Calculated properties

| formula | case | method | remark | result |
|---|---|---|---|---|
| gaseous BCl3(thf) | name: trichloro(tetrahydrofuran)boron | binary-encounter-Bethe (BEB) theory on G0W0 levels//ωB97X-D3(BJ) | not checked against measurements | electron collisional ionisation rate coefficient in a Maxwellian plasma with kT_e = 2 eV 4.7e-16 m³/s; electron collisional ionisation rate coefficient in a Maxwellian plasma with kT_e = 3 eV 4.3e-15 m³/s; electron collisional ionisation rate coefficient in a Maxwellian plasma with kT_e = 5 eV 3.1e-14 m³/s; electron collisional ionisation rate coefficient in a Maxwellian plasma with kT_e = 10 eV 1.7e-13 m³/s |
| gaseous GeCl3(dmp) | name: trichloro(3-dimethylaminopropyl)germane | binary-encounter-Bethe (BEB) theory on G0W0 levels//ωB97X-D3(BJ) | not checked against measurements | electron collisional ionisation rate coefficient in a Maxwellian plasma with kT_e = 2 eV 6.2e-16 m³/s; electron collisional ionisation rate coefficient in a Maxwellian plasma with kT_e = 3 eV 5.6e-15 m³/s; electron collisional ionisation rate coefficient in a Maxwellian plasma with kT_e = 5 eV 3.9e-14 m³/s; electron collisional ionisation rate coefficient in a Maxwellian plasma with kT_e = 10 eV 2.1e-13 m³/s |
| outward O diffusion at ZrSi$_2$(021) (Si-terminated) | axes c < a < b, 1.6 O atoms/nm², from its most stable site 2.58 to 5.16 Å deep to that up to 2.58 Å deep | BEEF-vdW on rescaled rev-vdW-DF2 geometries | not checked against measurements; not the effective barrier, as the route passes a lower minimum that would trap the atom | energy of the saddle point relative to the starting site, without zero-point energy 0.66 eV |
| atomic Ti adsorbed on Al-terminated γ-TiAl(110) precovered with 17.5 Al per nm² | 1.37 nm² cell | RPBE//rev-vdW-DF2 | the same calculation in rev-vdW-DF2 missed its lab check on clean surfaces | formation energy relative to Ti(s) 0.78 eV; change in E$_{ads}$ with respect to the pristine surface (positive = less strongly bound) 0.32 eV |
| Si(001)-(2×1):H surface with SB steps of the rebonded type, bare only at the reaction site | reaction SiH3CH3(g) → SiH3* + CH3* (dissociative adsorption) at the two atoms of the upper terrace's last dimer (bare Si and bare Si), 4.73 nm² cell | rev-vdW-DF2//r2SCAN+rVV10 | not checked against measurements; a bare dimer is flat rather than buckled in some state | energy of adsorption before reaction, with negative values for bound states -0.34 eV; E(product) − E(separated reactants) -2.12 eV |
| clean (110) surface of tungsten | band of the bend of CH bonded to two C and two W (mixed with the bend of CH bonded to two C and W; the 5th highest in wavenumber of 5 such; one mode per cell) at the reacting site after the step RuCp2 → Ru(C5H5)* + C5H5*, 1.1 nm² cell | DFT-PBEsol | such values missed their lab check in r2SCAN+rVV10; the product may have lower forms | band position (harmonic approximation) 718 cm⁻¹ |
| layered hexagonal (held flat) GaN with Zn on 16.7% of the cation sites and Si on 16.7% of the cation sites | clamped to the wurtzite phase's (0001) plane at 0% biaxial strain, one quasi-random Ga32Zn8Si8N48 cell | r2SCAN+rVV10 | - | unit-cell volume per cation site 21.71 Å^3; c/a lattice parameter ratio 1.607; average in-plane normal stress, (σ$_1$ + σ$_2$)/2, tension positive -15.4 GPa |
| dissociation step MoO$_2$(HBr)(NH$_2$)Br(ad) → MoO$_2$(NH$_2$)Br(ad) + HBr(ad) on β-Mo$_2$N(001) with mixed Mo/N termination | - | optB88-vdW//rev-vdW-DF2 | the same calculation in rev-vdW-DF2 missed its lab check; the program warned about an electronic state; no saddle was found on the path | E$_{max}$(proposed path) − E(adsorbed reactant) 0.30 eV |
| 4H-SiC | defect pair of a scandium-on-silicon substitution and a fluorine interstitial defect (Sc$_{Si}$–F$_{i}$), in its lowest form at each charge | DFT-r2SCAN | not checked against measurements | relaxation volume ΔV$_{rel}$ of the 0 charge state 19.8 Å^3; slope of the defect formation energy versus biaxial strain in the (001) plane (tensile positive) for charge state 0 -427 meV/%; minimum ∂E$_{form}$/∂ε over orientations, uniaxial tension along [100] with lateral relaxation, charge state 0 -172 meV/%; strain derivative of the defect formation energy for uniaxial stress along [100] (tensile strain positive), charge state 0, maximum over defect orientations -169 meV/% |
| a-In-Ga-O (cation ratio In:Ga = 1:5) | O atom (bonded to 1 In and 2 Ga; 3.06 Å from the defect) at interstitial H (charge +1; as a hydroxyl; nearest metals Ga at 2.3 Å, Ga at 2.5 Å, Ga at 2.6 Å, Ga at 2.7 Å and Ga at 2.9 Å) | DFT-r2SCAN | not checked against measurements; a learned potential made the glass; without the cell's charged background, about 0.2 eV higher per unit of positive charge; with the core hole its sign may differ | O 1s binding energy shift in the initial-state approximation, relative to the O mean in the pristine film 0.09 eV; initial-state ΔBE(O 1s) vs. the same atom without the defect 0.08 eV |
| gaseous TiEt | name: ethyltitanium | G0W0@ωB97X-D3(BJ)//ωB97X-D3(BJ) | not checked against measurements | binding energy of occupied level 7 counted down from the HOMO, degenerate levels counted once 13.9 eV; binding energy of occupied level 8 counted down from the HOMO, degenerate levels counted once 14.5 eV; binding energy of occupied level 9 counted down from the HOMO, degenerate levels counted once 19.2 eV; binding energy of occupied level 10 counted down from the HOMO, degenerate levels counted once 23.1 eV |
| NiSi(010) (clean surface, Pnma indexing, b = shortest axis) | surface Ni atom (bonded to 5 Si, and to Al of the adsorbate; 0.2 Å below the adsorbate-free surface's top heavy atom) beside intact adsorbed AlMe2(OiPr), coverage 0.44 per nm² | r2SCAN ΔSCF on r2SCAN+rVV10 geometries | its lab check passed, but had no case like this; the thin slab distorts; the surface is metastable, as it has a lower form; at best metastable, as a reacted form is lower | Ni 2p3/2 chemical shift referenced to the substrate's own Ni 2p3/2 line -0.26 eV; initial-state Ni 2p3/2 chemical shift referenced to the substrate signal -0.34 eV; Ni 2p3/2 XPS shift due to final-state effects, measured from the substrate's own peak 0.08 eV |
| Si2Cl6 adsorbed on Si-terminated tetragonal MoSi2(112) precovered with 16.9 Si per nm² | 1.24 nm² cell | RPBE//rev-vdW-DF2 | the same calculation in rev-vdW-DF2 missed its lab check on clean surfaces; the surface itself rearranges; the layer rearranges into a lower form than its reference; the layer has a lower arrangement that the search missed | adsorption energy E$_{ads}$ (negative = bound) 0.57 eV; change in E$_{ads}$ with respect to the pristine surface (positive = less strongly bound) 0.19 eV |
| self-trapped holes (a peroxide at charge +2) in amorphous In-Ga-Zn oxide (In:Ga:Zn = 2:3:1) | charge +2, as a peroxide ion, with O bonded to Ga at 1.93 Å, Zn at 2.08 Å, Ga at 2.31 Å, and O bonded to Ga at 1.90 Å, Zn at 2.11 Å, In at 2.54 Å | DFT-r2SCAN | a learned potential made the glass; the holes would rather be in the valence band | O–O bond length 1.494 Å; highest defect-mode frequency in the harmonic, fixed-host approximation 862 cm⁻¹; mean QTAIM charge of those O atoms -0.71 e |
| reaction Rh(C2H4)2(acac)* → Rh(C2H4)(acac)* + C2H4* on Rh(111) precovered with 7.6 CO per nm² | 1.57 nm² cell, acac: acetylacetonate | optB88-vdW//rev-vdW-DF2 | the same calculation in rev-vdW-DF2 missed its lab check on clean surfaces' barriers; the barrier may be far too high, as the path may not begin at the reactant's lowest pose; a lower path may have been missed; no saddle was found on the path | E$_{max}$(proposed path) − E(adsorbed reactant) 0.65 eV |
| the aqueous cleavage of the Si-Si bond of SiH2(OH)-SiH3 (a cluster model of silicon) by water (helped by NH3) | 3 further explicit waters, etchant at 1 mol/L, associative path | ωB97M-V/SMD//B3LYP-D4 | this method missed its lab check | ΔG$_{PC}$ relative to isolated reactants (T = 25 °C) -85.7 kJ mol⁻¹ |